DFT results

Within r²SCAN, orthorhombic TiW₅ (Cmmm) is found to have a DOS at the Fermi level of 0.50 per eV per atom.
Within r²SCAN, Cr4Al11 (P-1) is found to have a DOS at the Fermi level of 0.33 per eV per atom.
Within r²SCAN, tetragonal Zr₅RhZn₄ (P4/mmm) is found to have a DOS at the Fermi level of 0.42 per eV per atom.
Within r²SCAN, tetragonal ZrTaC₂ (P4/mmm) is found to have a DOS at the Fermi level of 0.27 per eV per atom.
Within r²SCAN, α-CeAl₃ is found to have a DOS at the Fermi level of 0.80 per eV per atom.
Within r²SCAN, tetragonal YCo₄B₄ (P4₂/nmc) is found to have a DOS at the Fermi level of 0.38 per eV per atom.
orthorhombic ZrAlGe (Cmcm) was studied in r²SCAN, where its DOS at the Fermi level equals 0.43 per eV per atom.
Within r²SCAN, Sr6In5Al (Cmmm) is found to have a DOS at the Fermi level of 0.51 per eV per atom.